First-principles data

[PET-OMAD-S (machine-learned potential)] BaSr2Sn3O9 (#123), +1.6% [110] uniaxial strain: atomic volume = 13.7 Å^3/atom